DFT results

Cl elimination from adsorbed MoOCl4 to adsorbed MoOCl3 on Si-terminated Mo3Si(110) already carrying 7.4 Cl/nm², periodic surface cell of 1.35 square nanometres; rev-vdW-DF2 (remark: this method missed its lab check on clean surfaces' barriers; the layer rearranges into a higher form than its reference, and a lower one may exist; only an estimate, as no saddle converged); activation barrier from the adsorbed reactant 1.19 eV
elimination of one N(CH3)2 ligand from surface-bound Mo((CH3)3CN)2(N(CH3)2)2, leaving Mo((CH3)3CN)2(N(CH3)2)* and N(CH3)2* on Mo(321) with a 5.4 Si/nm² precoverage, periodic surface cell of 1.67 square nanometres; RPBE//rev-vdW-DF2 (remark: the reactant is unbound in this method, so this means little; the top lies below the separated reactants or products); activation barrier from the adsorbed reactant -0.02 eV
the reaction CHOH* → HCO* + H* on Mo/Si-terminated tetragonal MoSi2(110); RPBE//rev-vdW-DF2; activation barrier from the adsorbed reactant 0.48 eV
conversion of adsorbed CH3OH to adsorbed CH2OH plus adsorbed hydrogen on Ir(111) covered beforehand by 1.9 hfac per nm², 1.61 nm² cell, hfac: hexafluoroacetylacetonate; rev-vdW-DF2 (remark: this method missed its lab check on clean surfaces' barriers); activation barrier from the adsorbed reactant 0.95 eV; reverse activation barrier from the separately adsorbed products 0.90 eV
*Al(CH2CHCH2)(C2H5) → *Al(CH2CHCH2) + *C2H5 on the Al-terminated (10-11) facet of Ni2Al3; r2SCAN+rVV10//rev-vdW-DF2 (remark: the same calculation in rev-vdW-DF2 missed its lab check; the saddle has no imaginary mode on a rigid slab; the barrier may be too low, as DFT didn't follow the whole path); activation barrier from the adsorbed reactant 0.99 eV
the reaction Ni(cyclo[CCHCHCHCH])(CH2CHCH2)* → Ni(CH2CHCH2)* + cyclo[CCHCHCHCH]* on Al-terminated NiAl(100); optB88-vdW//rev-vdW-DF2 (remark: the same calculation in rev-vdW-DF2 missed its lab check; an adsorbate's ring lies on the surface, and has nearly left its metal; the saddle has no imaginary mode on a rigid slab; close to its periodic image, so may depend on the cell's size); activation barrier from the adsorbed reactant 0.42 eV
N2H4(ads) → 2 NH2(ads) on Ru(0001) with 5.9 preadsorbed O atoms per nm², periodic surface cell of 1.02 square nanometres; optB88-vdW//rev-vdW-DF2 (remark: the same calculation in rev-vdW-DF2 missed its lab check on clean surfaces' barriers); activation barrier from the adsorbed reactant 0.36 eV; reverse activation barrier from the separately adsorbed products 1.40 eV; energy of the transition state less that on the clean surface, both relative to the gas -0.04 eV
H-transfer step from adsorbed CNH2 to the Pt(111) surface, CNH2* → CNH* + H*; optB88-vdW//rev-vdW-DF2 (remark: the same calculation in rev-vdW-DF2 missed its lab check); activation barrier from the adsorbed reactant 1.50 eV